MgPd7Te2 in Fmmm, I substituting for Te, 1 in 6 by optB88-vdW → D(E) averaged from about 0.4 eV below to about 0.4 eV above E_F 0.498 states/eV per atom